| crystal | symmetry | system | theory | remark | result |
|---|---|---|---|---|---|
| Zr4AgGa | I422 | - | PBEsol | without LO-TO splitting | highest zone-center phonon frequency 269 cm⁻¹ |
| PdBaO3 | C2/m, #12 | - | LDA | - | computed band gap 1.4 eV |
| Ca4SeTe3 | Cmmm, #65 | - | r²SCAN | - | volume 31 Å³ per atom |
| SnCoLa2 | R3m, #160 | under biaxial strain of +1.6% in the (11-20) plane | LDA | - | density of states within about 0.2 eV of the Fermi level 0.986 states/eV per atom; mean Fermi velocity 2.154 10⁵ m/s; energy relative to the unstrained cell 2.108 meV/atom; mean in-plane stress, positive in tension 0.753 GPa |